DFT-HSE06 run on Nb on Mo's site beside N on S's site in free-standing monolayer 2H-MoS2 (remark: depends on the cell's size; such values missed their lab check) finished: (+/0) charge transition level above the VBM = -0.21 eV, donor ionization energy (+/0) = 2.44 eV, vacuum-referenced (+1/0) charge transition level = -6.59 eV
r²SCAN+rVV10 with HSE06 band edges run on tungstenite (tungsten disulfide) (space group P6_3/mmc, No. 194), substitutional beryllium impurity at the tungsten site (Be(W)) (remark: a lower state may be missing) finished: acceptor ionization energy (0/-) = 0.41 eV, (0/-) charge transition level below the CBM = 1.17 eV, (-/2-) charge transition level above the VBM = 1.06 eV, (-/2-) charge transition level below the CBM = 0.52 eV
HISS run on quartz (silica) (space group P3_221, No. 154), substitutional phosphorus impurity at the silicon site (P(Si)), total magnetic moment 1 μB for q = 0 and 0 μB for q = -1, metastable configuration at q = -1 (remark: one charge is never the lowest (negative U); this method missed its lab check) finished: acceptor ionization energy (0/-) = 6.50 eV, (0/-) charge transition level below the CBM = 2.47 eV
HISS run on wurtzite gallium nitride, substitutional platinum impurity at the gallium site (Pt(Ga)), net spin moment: 2 μB for charge -1, 1 μB for charge -2 (remark: this method missed its lab check) finished: (-/2-) charge transition level above the VBM = 3.50 eV, (-/2-) charge transition level below the CBM = 0.55 eV
DFT-HSE06 run on baddeleyite-type hafnium oxide, vacancy-hydrogen pair (v(O)–H(i)), charge-state-specific ground-state geometry (remark: not checked against measurements) finished: (-/2-) charge transition level above the VBM = 5.45 eV, pressure coefficient of ε(-1/-2) − E_V = 11 meV/GPa, pressure coefficient of the depth of the (-1/-2) charge transition level below the conduction band edge = -11 meV/GPa
DD-RSH-CAM run on B-tantalum pentoxide, tungsten interstitial defect (W(i)) (remark: a lower state may be missing; spin-orbit coupling matters here, and is left out; less sure for a partly filled d or f shell; a charge may not be stable; this method missed its lab check) finished: (2+/+) charge transition level above the VBM = 4.22 eV, (2+/+) charge transition level below the CBM = 1.44 eV
G₀W₀@r²SCAN + r²SCAN relaxation energies run on HZO (space group P-1, No. 2), iron interstitial defect (Fe(i)), chemically ordered alloy (remark: a lower state may be missing; less sure for a partly filled d or f shell; a charge may not be stable; the carriers may be the host's own; the host's gap may be too narrow; not converged with the cell's size; not checked against measurements) finished: (-/2-) charge transition level above the VBM = 5.17 eV
DFT-r2SCAN run on O at an interstitial site in amorphous In-Zn oxide (In:Zn = 1:2 at. ratio), at a site where it rests at charge 0 as a peroxide ion, with O bonded to Zn at 1.94 Å, In at 2.29 Å, In at 2.55 Å, and O bonded to Zn at 1.99 Å, In at 2.18 Å (remark: a learned potential made the glass; not checked against measurements, and a related check on crystals missed; one site in one model) finished: (0/2-) charge transition level above the VBM = 0.15 eV